[ωB97X-D3(BJ)] the product complex of the gas-phase ligand exchange MoF6 + GeH4 → MoHF5 + GeH3F, singlet: length of the Mo–F bond that is cleaved in the reaction = 2.32 Å, Mo–F Mayer BO (bond cleaved in the reaction) = 0.26, length of the Ge–H bond that is cleaved in the reaction = 3.91 Å, Ge–H Mayer BO (bond cleaved in the reaction) = 0.00, r_Mo–H (bond formed during the reaction) = 1.64 Å, molybdenum-hydrogen bond order from Mayer analysis for the bond that the reaction forms = 0.93
[ωB97X-D3(BJ)] pre-reaction complex of the gas-phase protolysis MoF5 + N2H4 → Mo(NH2NH)F4 + HF, multiplicity = 2: length of the Mo–F bond that is cleaved in the reaction = 1.89 Å, Mo–F Mayer BO (bond cleaved in the reaction) = 0.86, length of the H–N bond that is cleaved in the reaction = 1.02 Å, H–N Mayer BO (bond cleaved in the reaction) = 0.98, r_Mo–N (bond formed during the reaction) = 2.23 Å, molybdenum-nitrogen bond order from Mayer analysis for the bond that the reaction forms = 0.60